DFT results

With r2SCAN meta-GGA, we obtain for an O atom (neighbours Ga at 1.90 Å (which has 5 O), In at 2.10 Å (6 O), In at 2.13 Å (5 O), Ga at 2.24 Å (5 O); 3.43 Å from the defect) at an O vacancy holding one H (charge +1; as H on metal; the missing O was bonded to 1 In and 2 Ga; nearest metals Ga at 1.8 Å, In at 2.0 Å, Ga at 2.7 Å, Ga at 3.0 Å and In at 3.2 Å) in non-crystalline In-Ga oxide of metal composition In:Ga = 1:1 (remark: not checked against measurements; a learned potential made the glass; without the cell's charged background, about 0.2 eV higher per unit of positive charge; with the core hole its sign may differ) an initial-state ΔBE(O 1s) vs. the O mean in the defect-free film of -0.06 eV and an initial-state contribution to the O 1s binding energy shift, referenced to the same atom with no defect present of -0.20 eV.
With r2SCAN meta-GGA, we obtain for an O atom (bonded to 2 In, 1 Ga and 1 Zn; 3.62 Å from the defect) at interstitial H (charge +1; as a hydroxyl; nearest metals Zn at 2.5 Å, Ga at 2.7 Å, In at 2.8 Å, Zn at 2.9 Å and Zn at 3.0 Å) in amorphous InGaZnO4 of low density (5.53 g/cm³) (remark: not checked against measurements; a learned potential made the glass; without the cell's charged background, about 0.2 eV higher per unit of positive charge; with the core hole its sign may differ) an initial-state ΔBE(O 1s) vs. the O mean in the defect-free film of 0.33 eV and an initial-state contribution to the O 1s binding energy shift, referenced to the same atom with no defect present of 0.19 eV.
Calculations on an O atom (bonded to 1 In, 1 Ga and 2 Zn; 3.28 Å from the defect) at an O vacancy (charge 0; the missing O was bonded to 1 In and 3 Zn; nearest metals In at 1.5 Å, Zn at 1.5 Å, Zn at 2.4 Å, Zn at 2.9 Å and In at 3.5 Å) in amorphous InGaZnO_x (In/Ga/Zn molar ratio 5/1/6) with r2SCAN meta-GGA (remark: not checked against measurements; a learned potential made the glass; it may ionize in a larger cell; with the core hole its sign may differ) yield an initial-state ΔBE(O 1s) vs. the O mean in the defect-free film of 0.22 eV and an initial-state contribution to the O 1s binding energy shift, referenced to the same atom with no defect present of 0.03 eV.
Calculations on an O atom (bonded to 3 In and 1 Zn; 3.78 Å from the defect) at interstitial H (charge -1; as H on metal; nearest metals In at 1.8 Å, In at 2.0 Å, In at 2.9 Å, In at 2.9 Å and In at 3.0 Å) in non-crystalline In-Zn oxide of metal composition In:Zn = 1:1 with r2SCAN meta-GGA (remark: not checked against measurements; a learned potential made the glass; usually not the lowest form at this charge; without the cell's charged background, about 0.2 eV higher per unit of positive charge; with the core hole its sign may differ) yield an initial-state ΔBE(O 1s) vs. the O mean in the defect-free film of -0.42 eV and an initial-state contribution to the O 1s binding energy shift, referenced to the same atom with no defect present of -0.24 eV.